Crystal; Symmetry; Method; Elastic constant C33 [GPa]; Elastic constant C44 [GPa]; Poisson's ratio (Hill average); Longitudinal speed of sound in a polycrystal [km/s]; Transverse speed of sound in a polycrystal [km/s]; Elastic Debye temperature [K]
LaAgMgAl4; P4/mmm; HSE06; 148.1; 40.21; 0.224; 5.420; 3.233; 384.2
Al3CoNiPt; P4mm; PBEsol; 226.0; 116.0; 0.325; 5.759; 2.929; 422.0